DFT results

BaSr₃Zn₈Al₂Sn₆ in Fmm2 was studied in r²SCAN+SOC (remark: doubtful: it includes the strain energy of another functional's geometry), where its mixing enthalpy with respect to P-4m2 Ba₂Zn₄AlSn₃ and P-4m2 Sr₂Zn₄AlSn₃ equals 2.561 meV per atom.